According to rev-vdW-DF2, the reaction CoH(PF3)4* → CoH(PF3)3* + PF3* on Co/Si-terminated CoSi(100) precovered with 6.4 Cl per nm² (1.56 nm² cell) has a breaking Co-P bond distance at the TS of 3.04 Å, an abs(ν$_{imag}$) at the TS, rigid slab of 49 cm-1, a q$_{ads}$(TS), net Bader charge of 0.30 e and a ZPE(TS) − ZPE(reactant state) of -0.04 eV.